Computed values

monoclinic Cs$_2$LuYSi$_2$S$_8$ in No. 5 / HSE06 hybrid DFT / computed least direct gap: 3.59 eV